Computed values

Within r2SCAN+rVV10 with HSE06 band edges, Pnma LaLuO3(001) on Pmc21 ScAlN2(010) [wurtzite (10-10)] is found to have a valence offset (film less substrate) of -1.80 eV and a conduction offset (film less substrate) of 0.544 eV.
P63mc AlN(0001)A on P63/mmc Sc2O2S(0001) was studied in r2SCAN+rVV10 with HSE06 band edges, where its valence offset (film less substrate) equals -1.50 eV and its conduction offset (film less substrate) equals 0.904 eV.
Within r2SCAN+rVV10 with HSE06 band edges, Fm-3m MgS(100) on Pna21 CdP2(100) is found to have a valence offset (film less substrate) of -1.24 eV and a conduction offset (film less substrate) of 0.476 eV.
Within r2SCAN+rVV10 with HSE06 band edges, zinc-blende BeTe(110) with a cubic CdS(110) overlayer is found to have a valence offset (film less substrate) of -1.36 eV and a conduction offset (film less substrate) of -1.64 eV.
Within r2SCAN+rVV10 with HSE06 band edges, R-3c Al2O3(0001) on R-3m NiCl2(0001) is found to have a valence offset (film less substrate) of 1.86 eV and a conduction offset (film less substrate) of 5.82 eV.
P63/mmc MoS2(0001) on Pm-3m TlCl(100) was studied in r2SCAN+rVV10 with HSE06 band edges, where its valence offset (film less substrate) equals -0.393 eV and its conduction offset (film less substrate) equals -1.21 eV.
cubic GaAs(110) with a perovskite PrScO3(100) overlayer was studied in r2SCAN+rVV10 with HSE06 band edges (remark: 4f levels left out), where its valence offset (film less substrate) equals -3.26 eV and its conduction offset (film less substrate) equals 1.50 eV.
F-43m ZnSe(110) on Fm-3m PbTe(110) was studied in r2SCAN+rVV10 with HSE06 band edges, where its valence offset (film less substrate) equals -0.907 eV and its conduction offset (film less substrate) equals 1.05 eV.